First-principles data

formula, space group, system, functional, remark, result
amorphous Ga2O3, -, "Ga atom (bonded to 4 O; 3.51 Å from the defect) at interstitial H (charge +1; as a hydroxyl; nearest metals Ga at 2.4 Å, Ga at 2.5 Å, Ga at 3.0 Å, Ga at 3.1 Å and Ga at 3.2 Å)", r2SCAN, such values missed their lab check; a learned potential made the glass, gallium-71 quadrupolar coupling C_Q 35.9 MHz; ηQ 0.53
cubic PtAl₂, No. 225, "C1 fluorite lattice, fully relaxed shear along [110] on the (001) plane", PBEsol, not checked against measurements; in r2SCAN an instability sets in before the peak; the crystal gives way abruptly, critical engineering shear strain at the stress peak 33.2 %
monoclinic HfO2, P21/c, "interstitial H next to interstitial O, net spin 1 μB at charge 0 and 0 μB at charge -1", DD-r2SCAN, one charge is never the lowest (negative U), (0/−) level relative to the valence band maximum 2.09 eV; (0/−) level's depth below the conduction band minimum 4.49 eV
interstitial Ge in amorphous Ru₃₇Ta₃₇N₂₆, -, "relaxation started from the biggest holes in the network, averaged over sites", r2SCAN, this method missed its lab check; a learned potential made the glass; other atoms move most in some hops; single hops understate the barrier to diffusion, lowest single-hop migration barrier 1.09 eV; saddle-point energy of the lowest-barrier hop relative to bulk Ge 2.24 eV
alpha-quartz SiO2, P3221, "Ga on Si's site next to Zr on Si's site, charge 0, spin 1/2, about C1 symmetry", r2SCAN on HSE06 geometries, "HSE06, which gave the structure, may spread the hole too far", net spin magnetization summed over all Ga sites -0.01 electrons; net spin magnetization summed over all O sites 1.02 electrons; net spin magnetization summed over all Si sites 0.00 electrons; net spin magnetization summed over all Zr sites -0.01 electrons
antiparallel bilayer of H-WTe2 on GaS midway between AbbA BaB and AbbA CbC stacking, -, "stacking sequence read from the bottom up, capital letters denote anions, lattice-matched by strain", r2SCAN+rVV10, not checked against measurements, E_rel (reference stacking: AbbA BaB) 20.47 meV per unit cell; perpendicular distance between facing atomic planes of neighbouring layers 3.541 Å; electrostatic potential difference (vacuum above minus vacuum below) -16.8 mV
reaction Cu(hfac)2(g) → Cu(s) + 11/2 C(s) + 5/2 CF4(g) + 2 CO2(g) + 2 HF(g), -, hfac: hexafluoroacetylacetonate, RPBE//rev-vdW-DF2, "this method missed its lab check, putting depositions too far uphill", ΔEel for the reaction -5.14 eV; reaction free energy at 200 °C with each gas at 1 bar -9.05 eV; reaction free energy at 300 °C with each gas at 1 bar -9.80 eV; reaction free energy at 400 °C with each gas at 1 bar -10.54 eV
the aqueous cleavage of the Si-N bond of Si(OSiH3)(NH2)2-NHSiH3 (a cluster model of silicon oxynitride) by H2PO4⁻, -, "3 further explicit waters, etchant at 1 mol/L, associative path", LC-ωPBE-D3(BJ)/SMD//B3LYP-D4, this method missed its lab check; the change with temperature is unreliable; ωB97M-V's Si-N barriers are far below those from measured etch rates, log10(k_Eyring/s⁻¹) per bond at 80 °C with 1 mol/L etchant 7.1; log10(k_Eyring/s⁻¹) per bond at 160 °C with 1 mol/L etchant 6.3
"Ge(111), with one H on each top Ge atom", -, "etch step (*Ge)GeCl3 → *GeCl + GeCl2(g) (GeCl2 leaving; once the site has reacted with 2 HCl), 1.25 nm² cell", HSE06-D3(BJ)//r2SCAN+rVV10, "its k-points omit Γ, so the gap may be too wide", "calculated pre-reaction bandgap of the thin slab with surface states 1.43 eV; position of the slab's highest filled level prior to reaction, with the vacuum level set to zero -5.59 eV; lowest unoccupied level of the slab relative to the vacuum level before reaction -4.16 eV; calculated transition-state bandgap of the thin slab with surface states 0.75 eV"
amorphous indium gallium zinc oxide with an atomic ratio of In:Ga:Zn = 3:1:2, -, "O atom (bonded to 2 In and 1 Zn; 2.14 Å from the defect) at interstitial H (charge -1; as a hydroxyl; nearest metals Zn at 2.6 Å, In at 2.8 Å, Ga at 2.8 Å, In at 2.8 Å and Zn at 2.9 Å)", LAK on r2SCAN geometries, "such values missed their lab check; a learned potential made the glass; it may ionize in a larger cell; metals trap two of the electrons, and in HSE06 such forms are almost never as stable as charge +1", nuclear quadrupole coupling constant C_Q of ¹⁷O 4.08 MHz
gas-phase protolysis ScCp2Cl + HCOOH → Sc(HCOO)Cp2 + HCl, -, -, r2SCAN-D4//ωB97X-D3(BJ), the same calculation in ωB97M-V missed its lab check on transition metals' reaction enthalpies, enthalpy change of the reaction at 298 K -33.0 kJ/mol
an O dangling bond (backed by two Hf) with F in place of the O near the interface of amorphous HfO2 on monolayer WS2, -, 1.4 Å into the amorphous HfO2 from interface 2, HISS, one site in one model; not checked against measurements, passivation reaction energy (negative if exothermic) exchanging atoms with F2 molecules and O2 molecules (Fermi level at mid-gap of monolayer WS2) -2.73 eV